At the transition-state theory on rev-vdW-DF2//r2SCAN+rVV10 (no better than guessing on published processes) level, the initial uptake of tricarbonyl(2,3-dimethylbutadiene)ruthenium with no inhibitor on TiN(111), with a full layer of F in the places of the next N versus methylated amorphous SiO2 (a model of SiOCH), with 2.8 Si-CH3 and 1.4 OH per nm² (partial pressure of the precursor: 10 Pa) (remark: this method missed its lab check on sticking probabilities; first steps on ideal surfaces, not a film's selectivity; one patch of a glass that a learned potential made; the slab may have a lower form; this approach missed its lab check on selectivity; uptake on F-covered TiN may be too high; uptake on SiOCH may be too low) shows a log10 of the uptake rate on F-covered TiN over that on SiOCH (150 °C) of -6.2.